DFT results

* copper [Fm-3m], kink in the {100}-microfaceted close-packed step (A step) on the (111) surface, calculated on vicinal (15 13 23) with 8.3 Å wide terraces and a kink–kink distance of 11.4 Å, no reconstruction: RPBE on rescaled PBEsol geometries (remark: the same calculation in r2SCAN+rVV10 missed its lab check; not converged with the slab's thickness or the k-mesh) estimated mean kink–kink distance for noninteracting thermal kinks at T = 25 °C 13 nm, estimated mean kink–kink distance for noninteracting thermal kinks at T = 200 °C 2.5 nm